First-principles data

| crystal | system | method | remark | (-1/-2) charge transition level above the VBM of InP [eV] |
|---|---|---|---|---|
| In_P near the Al2O3/In-terminated InP(001) interface | 1.1 Å into the InP from interface 2, the lower cation-terminated (001) face of InP against Al2O3, at a site bonded to 4 In | HISS | one site in one model; one charge is only metastable; includes a wider rearrangement of the stack; the same calculation in HSE06 missed its lab check | 1.74 |